Computed values

With DFT (PBEsol), we obtain for TaSi₂ (amorphous) (amorphized by a melt-quench cycle) (remark: a learned potential made the glass) a typical Ta–Ta nearest-neighbor distance of 2.99 angstrom, a characteristic distance from Ta to its nearest Si neighbour of 2.55 angstrom and a typical Si–Si nearest-neighbor distance of 2.44 angstrom.